MgCd5Se6 (space group P3m1) by hybrid DFT (HSE06) => theoretical smallest direct gap 1.746 eV
MgCdZn2TeSe3 (space group Cm), +2.25% shear strain between [010] and [001] by hybrid DFT (HSE06) => theoretical smallest direct gap 2.153 eV
Pb2Zn3S3Se2 (space group R3m), on the lattice of Hg2Zn3S3Se2 by HISS+SOC => theoretical smallest direct gap 1.574 eV
GaNbO4 (space group Pnc2) by HISS => theoretical smallest direct gap 5.783 eV